Within r²SCAN, Co2PtS4 in Fd-3m is found to have a modulus of rigidity of 34.0 GPa, a modulus of elasticity of 94.4 GPa, a negative ratio of transverse to axial strain of 0.39, a calculated density of 6.82 g cm⁻³, a K of 143 GPa and a universal anisotropy index (5G_V/G_R + K_V/K_R − 6) of 0.77.